According to GGA-PBEsol, a (112̄0)-oriented Ta₂WN₃ surface [P6̄m2] (film thickness 8.7 Å) has a work function of 4.58 eV.